{"formula": "bare Pt(111)", "case": "ordered monolayer of the carboxylic acid C12H22O2 (R-COOH → RCOO* + ½ H2, R = undec-10-enyl)", "xc": "BEEF-vdW on rev-vdW-DF2 geometries", "remark": "this kind of calculation missed its lab check", "grafting density σ with minimum energy per molecule (σ = 3.75, 4.28 or 5) [molecules/nm²]": 3.75}
{"formula": "AlN (wurtzite), Li content 4.17% and Ta content 4.17% of cation sites", "case": "no applied stress, one quasirandom Al₄₄Li₂Ta₂N₄₈ supercell, lowest-energy route found for polarity inversion of 48 f.u., path unconstrained", "xc": "r2SCAN+rVV10", "volume per cation at the transition state [Å³]": 21.48, "c/a ratio at the transition state": 1.606, "theoretical band gap Eg (at the transition state) [eV]": 2.67}